Computed values

r²SCAN predicts that a neutral N interstitial (N_i) in Sc8PTe3S3 in R-3m (supercell size: 30 atoms) has a largest shift of a host atom of 0.481 Å.